First-principles data

According to r2SCAN+D3(BJ)-ATM, Zn substituting for In in ScInSi2O7 [C2] (1 in 4) has a net magnetic moment of the simulation cell (spin only) of 1 Bohr magnetons and a largest on-site spin moment of 0.140 Bohr magnetons.

According to SCAN, Fe substituting for Al in B2 IrAl [Pm-3m] (1 in 16) has a net magnetic moment of the simulation cell (spin only) of 4.058 Bohr magnetons and a largest on-site spin moment of 3.329 Bohr magnetons.

At the PBEsol level, a neutral missing Ge atom (site 2 of 2) in ZrHfGe₂O₈ [I-4m2, #119] (36-atom supercell) shows a net magnetic moment of the simulation cell (spin only) of 4 Bohr magnetons and a largest on-site spin moment of 0.692 Bohr magnetons.

According to PBE+D3(BJ), a neutral Mo vacancy in WMoS2Te2 [P3m1] (24-atom cell) (remark: doubtful) has a net magnetic moment of the simulation cell (spin only) of 0.221 Bohr magnetons and a largest on-site spin moment of 0.040 Bohr magnetons.

According to PBEsol, Sc-site Zr in AlGa₂ScN₄ [P3m1, #156] (substitution level 1/4) has a net magnetic moment of the simulation cell (spin only) of 0.924 Bohr magnetons and a largest on-site spin moment of 0.152 Bohr magnetons.

According to HSE03, Ge₄CoSi₁₁ [Cm, #8] (two solute atoms near each other) (remark: doubtful) has a net magnetic moment of the simulation cell (spin only) of 2.001 Bohr magnetons.

According to PBE+D3(BJ), a neutral In-on-Se antisite defect (site 3 of 3) in Ga₃InSe₃S [P3m1, #156] (32-atom supercell) (remark: doubtful: the moment doesn't fit the electron count, so bands are partly filled on this k-mesh) has a net magnetic moment of the simulation cell (spin only) of 0.556 Bohr magnetons and a largest on-site spin moment of 0.076 Bohr magnetons.

At the PBE+U level, a neutral missing Fe atom (site 2 of 3) in Fe₃InO₆ [R3, #146] (40-atom supercell) shows a net magnetic moment of the simulation cell (spin only) of 22 Bohr magnetons and a largest on-site spin moment of 4.159 Bohr magnetons.

At the PBEsol level, B-site Hg in kotoite-type Mg₃B₂O₆ (12.5% Hg substitution) shows a net magnetic moment of the simulation cell (spin only) of 1 Bohr magnetons and a largest on-site spin moment of 0.429 Bohr magnetons.

According to PBEsol, Ta substituting for Ti (site 1 of 3) in TiSiC2 [P3m1] (1 in 9) has a net magnetic moment of the simulation cell (spin only) of 1 Bohr magnetons and a largest on-site spin moment of 0.114 Bohr magnetons.

At the PBE level, a neutral O self-interstitial in AlInMnO₄ [Imma, #74] (28-atom supercell) (remark: not the ground state) shows a net magnetic moment of the simulation cell (spin only) of 20 Bohr magnetons and a largest on-site spin moment of 4.570 Bohr magnetons.

According to PBE, a neutral missing F atom (next to 1 Mg and 2 Mn) in MnMgF₄ [Cmmm, #65] (24-atom supercell) has a net magnetic moment of the simulation cell (spin only) of 19 Bohr magnetons and a largest on-site spin moment of 4.583 Bohr magnetons.